an unsupported 5-cation-layer (101) slab cleaved from ferroelectric o-ZrO2 (Pca21) (polar axis along c, clean surfaces) was studied in one-shot HSE06 on r²SCAN+rVV10 orbitals and geometries (remark: not checked against measurements), where its polymorph energy of the bulk from which the slab was cut, measured from the monoclinic (P21/c) bulk equals 62.4 meV per cation.
Within r²SCAN+rVV10, one Ar atom in non-crystalline InGaZnO4 (lowest-energy interstitial site of one cell, centre 1.12 Å from the nearest pristine host atom, shortest contact with the host Ar···O 2.69 Å, static configuration) (remark: a learned potential made the glass; bonds of the glass change) is found to have an ω_harm of the guest (highest mode, fixed host) of 210 cm^-1, a 2nd highest harmonic frequency of the guest (host atoms fixed) of 180 cm^-1 and a 3rd highest harmonic frequency of the guest (host atoms fixed) of 110 cm^-1.
A pair made of calcium at the aluminum position and carbon at the aluminum position in alpha-Al2O3 (space group R-3c, no. 167) (charge +1, spin 1/2, about C1 symmetry, nucleus: Al with 6 O at 1.84 to 1.97 Å, 3.85 Å from the atom with the most spin) was studied in DD-PBE0 on HSE06 geometries (remark: a lower, rearranged state exists), where its local spin population from Voronoi analysis equals 0.010 electrons.
Within a collision-limit estimate on r²SCAN-D4//PBE0-D3(BJ), the gas-phase reaction Fe(Me-amd)3 → Fe(Me-amd)2 + Me-amd (Me-amd: N,N'-dimethylacetamidinato) (remark: not checked against measurements; a ground state's spin is unsure) is found to have a log10 of the upper-bound first-order rate constant (s⁻¹) in the high-pressure limit at 300 °C of 0.6.
Within DFT-HSE06, an N dangling bond (two Si back-bonds) carrying added H in the interface region of Si3N4 on polar Al0.25Ga0.75N (3.4 Å into amorphous Si3N4 from interface 2 (N face, (000-1), of Al0.25Ga0.75N)) (remark: one site in one model; a lower structure may be missing; not checked against measurements) is found to have a binding energy relative to an isolated H atom with the Fermi level at midgap of Al0.25Ga0.75N (positive = bound) of 4.41 eV and an Eb vs. free H atom (EF = Ec of Al0.25Ga0.75N, > 0 if bound) of 2.65 eV.
Within PBEsol ΔSCF on r²SCAN geometries, an O atom (bonded to 3 Al at 1.73 to 1.90 Å; bonded to the added Al; 2.8 Å into the amorphous Al2O3 from the electrode's outer plane) at Al on Mo's site (1.0 Å outside the electrode's outer plane) in a stack of amorphous Al2O3 film with Mo(110) top and bottom electrodes and 6.2 × 10¹⁴ cm⁻² of extra oxygen (remark: atoms' shifts narrowly missed their lab check; one small model of the interface; the stack has a lower, rebuilt form) is found to have an O 1s core-level shift (CLS) referenced to the same atom in the defect-free cell of 0.59 eV, an O 1s chemical shift due to initial-state effects, relative to the same atom in the defect-free system of 0.23 eV and a contribution of final-state screening to the oxygen 1s XPS shift compared with the same atom without the defect of 0.36 eV.
Bismuth on the phosphorus sublattice at the P-core 30° Shockley partial dislocation in InP (space group F-43m, no. 216) (Burgers vector 1/6⟨112⟩, line along ⟨110⟩, glide plane (111), core structure: glide set, with its core atoms paired along the line, one defect per 16.7 Å of line) was studied in dielectric-dependent r²SCAN hybrid on r²SCAN geometries (remark: the same calculation in r2SCAN missed its lab check in Si), where its binding energy to the dislocation in charge state 0 (positive = attractive) equals 0.36 eV.
Within TASK on r²SCAN geometries, CdTe (F-43m) with As on 1.56% of the Te sites (2.3×10²⁰ cm⁻³) (periodic array of neutral dopants, at the undoped r2SCAN+rVV10 lattice, no spin-orbit coupling) (remark: not checked against measurements) is found to have a doping-induced shift of the lowest sublevel of the split valence band edge of -0.251 eV, a spectral weight carried by the lowest component of the split valence band maximum of 10 %, a shift of the second-lowest VBM sublevel (doped − undoped) of 0.060 eV and a spectral weight of the second-lowest VBM-derived level of 90 %.
A pair made of sulfur at the nitrogen position and calcium at the gallium position in GaN (q = 0, C3v) was studied in PBEsol at r²SCAN's lattice, where its average S–Ga bond length over 3 bonds to the defect S equals 2.227 Å.
The reaction SiH2(NEt2)2 → SiH2(NEt2)* + NEt2* (dissociative adsorption) on adsorbate-free α-quartz SiO2(0001) slab capped by siloxane linkages (1.44 nm² supercell) was studied in r²SCAN+rVV10 (remark: the saddle may be that of another motion; charges from the smooth valence density), where its combined Bader charge of the gas-phase-derived atoms at the saddle point equals 0.17 e.
Dissolved Os in V2N (space group P-31m) (rich limits set by the pure elements or spontaneous vacancies, ignoring other compounds) was studied in DFT-r2SCAN (remark: this method missed its lab check), where its equilibrium activation energy for diffusion by the V vacancy mechanism, relative to its most stable site (V-rich limit) equals 5.17 eV and its equilibrium activation energy Q for diffusion via V vacancies in the N-rich limit, measured from its lowest-energy site equals 3.53 eV.
S substituting for Ni at the coincidence interface of NiAl(110) with O-terminated α-quartz SiO2(0001) (one solute atom per 1.74 nm², matched at 15:8 surface cells, rotated by 30°, SiO2 strained by 2.9% and 0.8%) was studied in DFT-PBEsol (remark: the same calculation in r2SCAN missed its lab check; an idealized interface, with no sites tried inside the SiO2; the partner has distorted; the fracture surfaces are metastable; a lower, rearranged form isn't counted; the conductor would break within itself first; the bare oxygen-rich face may have a lower form), where its Rice-Wang change in cleavage work per impurity atom (negative when embrittling), impurity left on the NiAl side of the cleaved interface equals -1.07 eV.
Within detailed balance with unit sticking on rev-vdW-DF2, Al(iPr-amd)Cl2 adsorbed on Al/Cu-terminated θ-CuAl2(101) (iPr-amd: N,N'-diisopropylacetamidinate) (remark: this method missed its lab check on binding energies) is found to have a log10(kd/s⁻¹) for desorption at 200 °C of 8.3, a log10(kd/s⁻¹) for desorption at 300 °C of 10.2 and a log10(kd/s⁻¹) for desorption at 400 °C of 11.6.
Within DFT-r2SCAN, a Zn atom (with a share of the trapped electrons; neighbours O at 1.90, 2.03 and 2.11 Å; nearest metal Ga at 2.43 Å; 2.58 Å from the defect) at an O vacancy holding one H (charge -1; as H on metal; the missing O was bonded to 1 Ga and 3 Zn; nearest metals Zn at 1.7 Å, Zn at 1.9 Å, Ga at 2.2 Å, Zn at 2.6 Å and Ga at 3.2 Å) in amorphous Ga-Zn oxide (Ga:Zn = 1:1) (remark: a learned potential made the glass; metals trap two of the electrons) is found to have a change in s-orbital occupation in the atomic sphere relative to the same atom in the defect-free structure of 0.08.
Within rev-vdW-DF2, the band of the Ge-H stretch of GeH bonded to three Ge (2 modes per cell) beside the reacting site before the step H2S(g) → SH* + H* (at two bonded surface atoms (bare Ge and bare Ge)) on H/Ge(110) (H-capped everywhere but the reacting site) (cell area 1.4 nm²) is found to have an intensity-weighted mean harmonic frequency of 1937 cm^-1.
An O atom (neighbours Ga at 1.84 Å (which has 4 O), Ga at 1.87 Å (4 O), Ga at 1.88 Å (4 O); 2.55 Å from the defect) at an O vacancy (charge 0; the missing O was bonded to 3 Ga; nearest metals Ga at 1.4 Å, Ga at 1.7 Å, Ga at 2.4 Å, Ga at 3.5 Å and In at 3.6 Å) in amorphous indium gallium zinc oxide with an atomic ratio of In:Ga:Zn = 1:4:1 (broadening of 1 eV, energy axis shifted so the ZnO peak matches experiment) was studied in LAK with a full core hole on r²SCAN geometries (remark: such values missed their lab check; a learned potential made the glass), where its onset energy of the oxygen K-edge NEXAFS spectrum at the 0.25 Mb level equals 533.19 eV, its center of gravity of the O K-edge absorption from 528 to 548 eV equals 538.75 eV and its O K-edge absorption peak energy (single peak) equals 535.3 eV.
Within DFT-r2SCAN, an O atom (bonded to 3 In and 1 Ga; 3.66 Å from the defect) at an O vacancy (charge +2; the missing O was bonded to 4 In; nearest metals In at 2.4 Å, In at 2.4 Å, In at 2.6 Å, In at 2.7 Å and Ga at 3.3 Å) in amorphous In-Ga-Zn oxide (In:Ga:Zn = 3:2:1) (remark: such values missed their lab check; a learned potential made the glass; includes a lasting rearrangement of the glass) is found to have an electric quadrupole coupling constant C_Q of the O-17 nucleus of -2.67 MHz and an EFG asymmetry parameter η of 0.51.
The recoil ejection of N from the surface of AlN(0001) with a 75:25 OH/H2O termination of the top Al atoms (single recoil event of 16.32 eV, N knocked outward at 0° to the surface normal, starting 2.87 Å below the highest atom, 4 N-Al bonds to the substrate, 1.00 nm² supercell at 0 K) was studied in r²SCAN molecular dynamics, where its force pulling the N atom back toward the surface at 41.99 fs equals 0.57 eV/Å, its force pulling the N atom back toward the surface at 52.49 fs equals 0.31 eV/Å, its force pulling the N atom back toward the surface at 62.86 fs equals 0.22 eV/Å, its force pulling the N atom back toward the surface at 74.76 fs equals 0.10 eV/Å and its force pulling the N atom back toward the surface at 85.64 fs equals 0.07 eV/Å.
the abstraction reaction Co(TMEDA)Cl2 + NH2 -> Co(CH3N(CH2)CH2CH2N(CH3)CH3)Cl2 + NH3 (gas phase) (tmeda: tetramethylethylenediamine) was studied in transition-state theory with Eckart tunneling on ωB97M-V//ωB97X-D3(BJ) (remark: not checked against measurements), where its log₁₀ reaction probability per collision (100 °C, high-pressure limit) equals -13.9, its log₁₀ reaction probability per collision (200 °C, high-pressure limit) equals -12.6, its log₁₀ reaction probability per collision (300 °C, high-pressure limit) equals -11.6 and its log₁₀ reaction probability per collision (400 °C, high-pressure limit) equals -10.8.
Within r²SCAN molecular dynamics, the recoil ejection of Cl from the surface of initially clean Al(110) surface with Cl at a coverage of 4.4 × 10¹⁴ cm⁻² (individual trajectory of chlorine recoiling perpendicularly outward from the very top of the slab, initial kinetic energy 4.973 eV, 1 Cl–Al bond to the surface, 0 K, 0.90 nm² cell) is found to have a peak restoring force on Cl of 2.20 eV/Å, an upward displacement of the Cl atom at maximum force of 0.51 Å, a zenith angle of the direction of travel as the ejected Cl clears the surface of 0 °, a parallel kinetic energy E∥ of Cl on clearing the surface of 0.00 eV, an E_kin of the slab at the instant the ejected Cl clears the surface of 0.07 eV and a maximum displacement magnitude among slab atoms when the Cl recoil has just cleared the surface of 1.01 Å.
Within harmonic transition-state theory on r²SCAN+rVV10//rev-vdW-DF2, adsorbed HCOOH → adsorbed HCOO + adsorbed H on Ru(0001) bearing 3.1 Me-amd ligands per nm² (1.59 nm² cell, Me-amd: N,N'-dimethylacetamidinate) (remark: the same calculation in rev-vdW-DF2 missed its lab check on clean surfaces' barriers; any barrier to entering the layer is left out) is found to have a decadic logarithm of the reactive sticking coefficient at 300 °C in the absence of blocking by the layer of 0.0.
Within RPBE, S diffusion along the Σ9 (114)[1-10] STGB in fcc Ir (remark: the same calculation in r2SCAN missed its lab check) is found to have an energy difference between substitutional S and the most stable state of S there of 0.08 eV, an excess energy of the S_Ir–V_Ir defect complex over the most favorable S state there of 0.22 eV and a S interstitial(cy) energy relative to the S ground-state configuration there of 0.00 eV.
Within rev-vdW-DF2, the Cl-transfer step from adsorbed Al(CH3)3Cl to the W(110) surface, Al(CH3)3Cl* → Al(CH3)3* + Cl* (remark: this method missed its lab check; a bond is so stretched that an adsorbate may be little more than its pieces; only an estimate, as no saddle converged; further bonds break past the saddle) is found to have an activation barrier relative to the adsorbed reactant of 0.24 eV.
Within LDA on r²SCAN+rVV10 geometries, a substrate-free (10-10) slab of 4 cation planes cut from hexagonal La2O3 (space group P-3m1) (indices based on a 3.9 × 3.9 × 6.1 Å unit cell, 2×1 supercell, coverage of 2 HF per 48 Å² on each side) (remark: not checked against measurements; the bare film is only metastable) is found to have an adsorption energy per HF relative to the bare film (negative if favorable) of -3.059 eV.